Simulation summary

Formula; Space group; System; Method; Remark; Result
monoclinic In3PAsSb; Pm, monoclinic; ε_biax = -2% in the (001) plane; r2SCAN; -; "longest distance from As to its first shell of neighbours 2.660 Å; strain normal to the (001) plane 1.196 %"
tetragonal Ti2ZnRh5; I4/mmm, tetragonal; -; PBEsol; -; volume 13.7 Å³ per atom
tetragonal magnesium antimonate (MgSb2O6); P-421m, tetragonal; -; PBEsol; doubtful: the gap is so narrow that the bands may be inverted; mean electron effective mass 0.19 electron masses
monoclinic Co2Ni2AgAl5; P2/m, monoclinic; at 2 GPa; SevenNet-0 (machine-learned potential); -; volume 12.6 Å³ per atom
ZrTaSnS6; Cm; -; r2SCAN+rVV10; -; formation energy -1.20 eV per atom
orthorhombic MnAu5; Pmmn, orthorhombic; nonmagnetic calculation; r2SCAN-L; doubtful: it includes the strain energy of another functional's geometry; energy relative to the ferromagnetic start 2538 meV per Mn atom
rhombohedral Y4Ag2ZnGa; R-3m, rhombohedral; +1.12% [1-100]/[11-20] shear strain; PBEsol; -; "density of states within about 0.2 eV of the Fermi level 0.926 states/eV per atom; energy relative to the unstrained cell 0.270 meV/atom; shear stress 0.350 GPa"
tetragonal Mn4Co2GaSi; P-4m2, tetragonal; ε_biax = +2.4% in the (001) plane; MS-PBEl; doubtful; net magnetic moment 0.62 μB per atom
LaCdPb; P63mc; -; r2SCAN; -; calculated band gap 0.00 eV
Ta2Ga; I4/mmm; -; PBEsol; -; calculated band gap 0.00 eV
tetragonal InAlTe2; I4/mcm, tetragonal; initial symmetry I4/mcm; r2SCAN; -; median energy of the optical transitions 3.627 eV
hexagonal Rh5Pt; P-62m, hexagonal; -; PBEsol; -; formation energy 0.04 eV per atom
KYIn2Cl6; R3; +4.5% shear strain between [1-100] and [0001]; SCAN; doubtful; hole mass (harmonic mean over directions) 4.032 m_e
Ti4GeN2; Cmcm; -; mBEEF; -; calculated band gap 0.00 eV
ScNiPd3In; R3m; -; PET-OMat-S (machine-learned potential); without LO-TO splitting; highest zone-center phonon frequency 305 cm⁻¹
monoclinic C8H8BrNO2; P21, monoclinic; -; r2SCAN+D3(BJ); -; calculated smallest direct gap 2.825 eV